Q: What does r²SCAN molecular dynamics give for the recoil ejection of O from the surface of uncovered RuO2(110) substrate (kick along the outward normal to the O atom, which has 2 O-Ru bonds to the surface and is outermost, 1.18 nm² cell at 0 K, one trajectory after a recoil of 6.021 eV)?
A: The force pulling the O back (at 6.6 fs) is 4.35 eV/Å, the force pulling the O back (at 14.87 fs) is 3.02 eV/Å, the force pulling the O back (at 26.24 fs) is 1.93 eV/Å, the force pulling the O back (at 39.36 fs) is 0.86 eV/Å and the force pulling the O back (at 60.36 fs) is 0.25 eV/Å.

Task: estimate the r²SCAN molecular dynamics result for the recoil ejection of O from the surface of bare bixbyite Y2O3(111) (kick along the outward normal to the O atom, which has 4 O-Y bonds to the surface and lies 1.36 Å below the highest atom, 1.94 nm² cell at 0 K, one trajectory after a recoil of 11.09 eV).
Answer: force pulling the O back (at 4.7 fs) 1.51 eV/Å, force pulling the O back (at 9.56 fs) 3.01 eV/Å, force pulling the O back (at 13.92 fs) 4.00 eV/Å, force pulling the O back (at 19.81 fs) 3.72 eV/Å, force pulling the O back (at 26.75 fs) 2.58 eV/Å and force pulling the O back (at 33.46 fs) 1.78 eV/Å

Q: What does r²SCAN molecular dynamics give for the recoil ejection of O from the surface of Ir(111), with a quarter layer of O in fcc hollows (2×2) (kick along the outward normal to the O atom, which has 3 O-Ir bonds to the surface and is outermost, 1.02 nm² cell at 0 K, one trajectory after a recoil of 4.96 eV)?
A: The force pulling the O back (at 7.31 fs) is 4.27 eV/Å, the force pulling the O back (at 17.17 fs) is 2.89 eV/Å, the force pulling the O back (at 32.47 fs) is 0.87 eV/Å and the force pulling the O back (at 50.47 fs) is 0.40 eV/Å.

Q: What does r²SCAN molecular dynamics give for the recoil ejection of O from the surface of rearranged amorphous HfO2 with F (kick along the outward normal to the O atom, which has 2 O-Hf bonds to the surface and lies 2.49 Å below the highest atom, 1.19 nm² cell at 0 K, one trajectory after a recoil of 13.32 eV) (remark: a learned potential made the glass)?
A: The force pulling the O back (at 4.33 fs) is 4.31 eV/Å, the force pulling the O back (at 9.06 fs) is 5.41 eV/Å, the force pulling the O back (at 13.57 fs) is 5.16 eV/Å, the force pulling the O back (at 20.06 fs) is 3.29 eV/Å, the force pulling the O back (at 27.84 fs) is 2.01 eV/Å and the force pulling the O back (at 35.35 fs) is 1.19 eV/Å.